Calculated properties

otherwise H-saturated Si(001)(2×1) containing rebonded SB steps, reaction Si2H6(g) → SiH3* + SiH3* (dissociative adsorption) at two neighbouring rebonded atoms at a step's foot (bare Si and bare Si), 4.73 nm² slab cell | r2SCAN+rVV10 (remark: not checked against measurements) | reactant adsorption energy (negative if bound) -0.39 eV | product energy referenced to the separated reactants -2.73 eV
single-silanol-terminated (101) surface of α-cristobalite SiO2 with a hydroxyl density of 4.9 nm⁻², etch step (*O)3Si(CF3) + HF(g) → (*O)2SiF(CF3) + *OH (HF breaking the Si-O back bond), periodic slab with a lateral area of 1.63 nm² | HSE06-D3(BJ)//r2SCAN+rVV10 with a ωB97M-V cluster correction (remark: not checked against measurements) | E_ads of the reactant (negative if bound) -0.48 eV | relative energy of the product (separated reactants = 0) -0.32 eV
otherwise H-saturated Si(001)(2×1), reaction SiH3CH3(g) → SiH3* + CH3* (dissociative adsorption; SiH3 goes to the Ge atom and CH3 to the Si atom) at the two atoms of one dimer (bare Si and bare Ge), 2.36 nm² slab cell | RPBE//r2SCAN+rVV10 (remark: not checked against measurements) | reactant adsorption energy (negative if bound) 0.13 eV | product energy referenced to the separated reactants -1.41 eV
clean Si(001)-2×1, with one Sn atom just under the site, reaction SiH2Cl2(g) → SiHCl2* + H* (dissociative adsorption) at the two atoms of one dimer (bare Si and bare Si), 2.36 nm² cell | r2SCAN+rVV10 (remark: not checked against measurements) | reactant adsorption energy (negative if bound) -0.39 eV | product energy referenced to the separated reactants -2.35 eV
otherwise H-covered Ge(001)-2×1, reaction Ga(CH3)3(g) → Ga(CH3)2* + CH3* (dissociative adsorption) at the two atoms of one dimer (bare Ge and bare Ge), 2.56 nm² cell | rev-vdW-DF2//r2SCAN+rVV10 (remark: not checked against measurements) | reactant adsorption energy (negative if bound) -0.59 eV | product energy referenced to the separated reactants -1.83 eV
H-covered 4H-SiC(0001), reaction AlCH3(g) + H* → AlH(CH3)* (insertion in a surface bond) at a surface Si atom, 0.98 nm² cell | rev-vdW-DF2//r2SCAN+rVV10 (remark: not checked against measurements) | reactant adsorption energy (negative if bound) -0.23 eV | product energy referenced to the separated reactants -1.21 eV
clean InP(110) surface, reaction PH2C(CH3)3(g) → PHC(CH3)3* + H* (dissociative adsorption; PHC(CH3)3 goes to the In atom and H to the P atom) at two top atoms that surface each other across a trough (bare In and bare P), periodic cell with a 1.47 nm² cross section | RPBE//r2SCAN+rVV10 (remark: not checked against measurements) | E_ads before reaction (negative = bound) -0.29 eV | final-state energy referenced to the separated reactants 0.21 eV
monoclinic HfO2(-111) ALD starting surface with 2.3 terminal hydroxyls and 2.3 bridging hydroxyls (OH) per nm², reaction O-H* + MoOCl4 → O-MoOCl3* + HCl (first ligand exchange), 1.31 nm² slab cell | RPBE//r2SCAN+rVV10 (remark: not checked against measurements) | reactant adsorption energy (negative if bound) 0.01 eV | E_rxn (separated products vs. separated reactants) -0.11 eV | E(separated products, best site found) − E(separated reactants) -0.08 eV | pre-desorption reaction energy, from separated reactants to adsorbed products 0.04 eV | energy required to desorb the gaseous product -0.15 eV